Calculations on CsYMo₂O₈(101̄) surface (space group P2/c, #13) (top layer half a plane of O, then O, from the bulk band edges) with r2SCAN meta-GGA yield an E_vac − E_CBM of 3.78 eV.

With r2SCAN meta-GGA, we obtain for ordered ZnSn₀.₅Ge₀.₅As₂(110) surface (space group I4̄, #82) (top layer ZnSnAs₂, then As, from the bulk band edges) an E_vac − E_CBM of 4.52 eV.

With HSE06 hybrid DFT, we obtain for the Va_{P} defect in ordered In₀.₈₇₅Ga₀.₁₂₅P (space group F4̄3m, #216) (16e Wyckoff site, (x, y, z) = (0.88, 0.88, 0.88)) (remark: further charges may be stable) a (-/+) thermodynamic transition level above the valence band edge of 1.12 eV and a (-/+) thermodynamic transition level below the conduction band edge of 0.28 eV.

With r2SCAN meta-GGA, we obtain for GaAlO₃(100) surface (space group Pna2₁, #33) (top layer 3 O, then 2 O, from the bulk band edges) an ionization energy of 7.78 eV.

With r2SCAN with HSE06 band edges, we obtain for the N_{O} defect in Ruddlesden–Popper Sr₃Ti₂O₇ (space group I4/mmm, #139) (on the 8g position, fractional coordinates 0, 0.5, 0.1) a ZPL of the conduction-band-to-defect transition (initial charge state 0) of 1.89 eV, a Franck–Condon shift for electron capture at charge 0 of 1.11 eV, an average phonon energy for electron capture in charge state 0 of 63 meV, a lower limit of the Huang-Rhys parameter for electron capture at q = 0 of 17.5, a classical electron capture barrier for charge state 0 of 0.14 eV and a PL band maximum ħω_max for radiative capture of a CBM electron in charge state 0 of 0.78 eV.

Calculations on a self-trapped hole (STH) in Al₄TiO₈ (space group C2/m, #12) with r2SCAN meta-GGA yield a polaron stabilization energy of 1.10 eV, a trap level above the valence band edge of 2.57 eV, a lattice deformation energy of 1.47 eV and a hopping barrier of 0.44 eV.

Calculations on the F_{S} defect in perovskite CaZrS₃ (on the 4c site with fractional coordinates (0.46, 0.25, 0.63)) with r2SCAN with HSE06 band edges yield a (0/+) thermodynamic transition level above the valence band edge of 2.02 eV and a (0/+) thermodynamic transition level below the conduction band edge of 0.00 eV.

With r2SCAN meta-GGA, we obtain for Ba₂Cu₂FeF₁₂(010) surface (space group P1̄, #2) (top layer F, then F and BaCuF) a direction-averaged surface stress (tensile positive) of 0.7 N/m.